First-principles data

compound, case, method, remark, log₁₀ of the forward rate constant kf (s⁻¹) at 200 °C, log₁₀ of the forward rate constant kf (s⁻¹) at 300 °C, log₁₀ of the forward rate constant kf (s⁻¹) at 400 °C, log10 of the backward rate constant in site⁻¹ s⁻¹ at 300 °C and unit coverages
reaction HCOOH* → HCO* + OH* on Ir(111) precovered with 1.9 (Cp) per nm², 1.61 nm² cell, harmonic transition-state theory on r2SCAN+rVV10//rev-vdW-DF2, the same calculation in rev-vdW-DF2 missed its lab check on clean surfaces' barriers; the layer has a lower arrangement that the search missed, 9.3, 9.7, 10.0, 8.8